Formula	System	Functional	Remark	Mean anion displacement relative to the cations [angstrom]	Effective charge per anion over the polarization reversal path [e]
Ba- and W-codoped o-HfO2 (Pca2₁), Ba at 3.12% and W at 3.12% of the cation sublattice	zero external stress, single Hf30BaWO64 SQS cell, concerted ferroelectric switching via tetragonal geometry	r²SCAN+rVV10	the tetragonal structure is distorted	0.569	-1.94
polar orthorhombic (Pca21) ZrO2 with Al on 6.25% of the cation sites and Ta on 6.25% of the cation sites	(001) film at 0% biaxial strain, one quasi-random Zr28Al2Ta2O64 cell, uniform polarization reversal through the tetragonal structure	r²SCAN+rVV10	-	0.499	-1.97
w-Al0.75Sc0.25N with 4.17% P on the anion sublattice	σ = 0, Al36Sc12P2N46 SQS (one configuration), homogeneous P reversal, wurtzite → h-BN-like → inverted wurtzite	r²SCAN+rVV10	-	1.079	-2.99
Pca2₁ HfO2 with 12.5% Ce on the cation sites	(111) epitaxial film, biaxial strain of -2%, alloy modelled by one Hf28Ce4O64 SQS, spatially uniform switching via a tetragonal structure	r²SCAN+rVV10	the tetragonal structure is distorted	0.564	-1.94
Sr- and Mo-codoped o-ZrO2 (Pca2₁), Sr at 6.25% and Mo at 6.25% of the cation sublattice	zero external stress, one special quasi-random Zr28Sr2Mo2O64 cell, domain-wall-free switching with interchange of the spacer and polar layers	r²SCAN+rVV10	-	0.551	-1.99
Ge- and Ti-codoped o-ZrO2 (Pca2₁), Ge at 6.25% and Ti at 6.25% of the cation sublattice	zero external stress, single Zr28Ge2Ti2O64 SQS cell, concerted ferroelectric switching via tetragonal geometry	r²SCAN+rVV10	the polar phase is strongly distorted	0.389	-1.93
Sr-doped polar orthorhombic Hf0.5Zr0.5O2 (Pca2₁) with Sr on 6.25% of cation sites and charge-compensating vacancies on 3.12% of O sites	film orientation (111), biaxial strain +2%, one Hf15Zr15Sr2O62 SQS, switching path: uniform, polar ↔ spacer layer swap	r²SCAN+rVV10	-	0.390	-1.98